Simulation summary

Sr2ErNpN4 in P2/m by r2SCAN (remark: 4f levels left out) -> convex hull distance ΔE_hull 17 meV atom⁻¹, crystal density 8.23 g cm⁻³, total magnetic moment without the 4f contribution 0.00 μB per formula unit
IrB in #194 by r2SCAN -> ε_2^inter(0.5 eV) 11, ε_2^inter(0.75 eV) 29, ε_2^inter(1 eV) 32, ε_2^inter(1.25 eV) 27, ε_2^inter(1.5 eV) 20, ε_2^inter(2 eV) 14
MgRh2RuO6 in #146 by r2SCAN -> magnetization 0.22 T
BaAgIn2 in #160 by r2SCAN -> ε_2^inter(3 eV) 15, ε_2^inter(5 eV) 3.7